{"compound": "bare NiSi(010), in the setting Pnma, whose b is the shortest axis", "system": "surface Si atom (bonded to 4 Ni and Si, and to O of the adsorbate; 0.2 Å above the adsorbate-free surface's top heavy atom; one of 3 alike) beside intact adsorbed RuO4, coverage 0.89 per nm²", "method": "r2SCAN+rVV10", "remark": "the thin slab distorts; the surface is metastable, as it has a lower form; partly dissociated, with a bond stretched by over 18%; at best metastable, as a reacted form is lower", "smallest bond length d(Si–Ni) [Å]": 2.24, "d_max(Si–Ni) [Å]": 2.58, "Si–Si bond length [Å]": 2.51, "Si–O(ads) bond length [Å]": 1.62}